Simulation summary

| compound | space group | system | theory | result |
|---|---|---|---|---|
| Cs$_{2}$Zn$_{3}$S$_{4}$ | Ibam | hole transport | r2SCAN+SOC | 300 K Seebeck coefficient when doped to 1e+18 carriers per cubic centimeter 607 μV K⁻¹; 300 K Seebeck coefficient when doped to 1e+19 carriers per cubic centimeter 411 μV K⁻¹; 300 K Seebeck coefficient when doped to 1e+20 carriers per cubic centimeter 230 μV K⁻¹; 300 K Seebeck coefficient when doped to 1e+21 carriers per cubic centimeter 99 μV K⁻¹ |
| MgFeInO$_{4}$ | Imma | at 600 K | r2SCAN+U | lattice heat conductivity 8.7 W/m-K; lattice thermal conductivity κ$_{pure}$ of isotopically pure material 8.7 W/m-K; phonon thermal conductivity for a grain size of 100 nm 5.2 W/m-K; lattice contribution to the thermal diffusivity 2.6 mm²/s; isochoric volumetric heat capacity 3.34 MJ/(m³ K); anharmonic phonon line width in % of frequency (heat-capacity-weighted average) 2.7 |